DFT results

When unstrained CuGaO2 (delafossite) is measured, the optical gap is 3.6 eV (direct absorption edge).
Task: estimate the HSE06+D3(BJ)-ATM result for 2H-CuGaO2 (biaxial ε_∥ = +1%, (0001) plane).
Answer: calculated band gap E_g 2.10 eV

Q: What does r2SCAN+rVV10 give for NbSe2Te2Ti (space group #156)?
A: The calculated band gap E_g is 0.00 eV.

Q: What does HSE06 give for GaIn3SSe3 (space group #156) (biaxial ε_∥ = +2%, (0001) plane)?
A: The calculated band gap E_g is 0.77 eV.

Task: estimate the r2SCAN result for FeNiO3 (space group #148).
Answer: calculated band gap E_g 0.00 eV

Task: estimate the PBE+D3 result for Hg2SeTe (space group R3m) (at 3 GPa).
Answer: calculated band gap E_g 0.00 eV

Task: estimate the HSE06 result for CaO9Pb2Sn3 (space group #99).
Answer: calculated band gap E_g 2.76 eV

Q: What does HSE06 give for a 2D slab of ordered WS1.5Se0.5 (in the unit cell of Re2S3Se)?
A: The calculated band gap E_g is 2.32 eV.

Q: What does HSE06@PBE give for a 2D slab of HfS2?
A: The calculated band gap E_g is 2.28 eV.

Task: estimate the PBEsol result for ordered AlP0.5As0.5 (space group #160) ((0001) biaxial strain, ε_∥ = +1%, ε_⊥ = 0).
Answer: calculated band gap E_g 1.32 eV

Task: estimate the HSE06@PBE result for a sheet of Ga2SeS.
Answer: calculated band gap E_g 2.85 eV

Task: estimate the HSE06@PBE result for a 2D slab of As2Se3 (in the unit cell of Sb2Se3).
Answer: calculated band gap E_g 0.75 eV

Task: estimate the r2SCAN+rVV10 result for Mo2SSeTe2 (space group #156) ((0001) biaxial strain, ε_∥ = +2%, ε_⊥ = 0) (remark: doubtful: the gap is so narrow that the bands may be crossed or inverted).
Answer: calculated band gap E_g 0.05 eV

Task: estimate the SCAN result for NaNbSe2 (space group #194).
Answer: calculated band gap E_g 0.70 eV

Task: estimate the WC result for Hf5ZrN6 (space group P-6m2) (-3.6% biaxial strain in the (11-20) plane).
Answer: calculated band gap E_g 0.00 eV

Experiment gives unstrained LiNbO3 (R3c) a band gap of 4.0 eV (approximate).
Task: estimate the PBE0@PBE result for LiNbO3 (space group C2/m) (+1% uniaxial strain along [010], other dimensions held).
Answer: calculated band gap E_g 6.33 eV

Q: What does r2SCAN+rVV10 give for ordered Sn0.5Ge0.5O (space group #8)?
A: The calculated band gap E_g is 1.73 eV.